With DFT-r2SCAN, we obtain for a single vanadium impurity atom in alpha-tungsten monoboride a ΔH_sol(V on W site) of -1.82 eV, an enthalpy of solution of V substituting for W at the solubility limit of -0.12 eV and a ΔV per V-for-W substitution of -2.5 Å³. Calculations on a single vanadium impurity atom in A15 tungsten with DFT-r2SCAN yield a ΔH_sol(V on W site) of -0.22 eV, an enthalpy of solution of V substituting for W at the solubility limit of 0.23 eV and a ΔV per V-for-W substitution of -2.4 Å³.